First-principles data

We ran r2SCAN meta-GGA on Mo1 Nb1 Pd1 (space group P4/nmm) and found that its V/N is 16 Å^3/atom. We ran r2SCAN meta-GGA on Ca2 O6 Ti1 Zr1 (space group C2/m) (remark: without LO-TO splitting) and found that its highest phonon wavenumber at q = 0 (without LO–TO splitting) is 809 cm^-1.